We ran r2SCAN+rVV10 on a freestanding ZrO2 membrane with (110) faces and 6 cation layers, derived from the tetragonal P42/nmc polymorph (indices w.r.t. 3.6×3.6×5.2 Å cell, O swapped for 2 F on both sides, 2× per side per 26 Å²) (remark: not checked against measurements; it may have no barrier to the lower form; only metastable) and found that its surface stress along the 5.08 Å cell edge (tensile positive) is -0.19 N/m, its transverse surface stress (90° to the 5.08 Å cell axis, tensile > 0) is -2.97 N/m and its absolute shear surface stress along the 5.08 Å lattice vector is 0.08 N/m.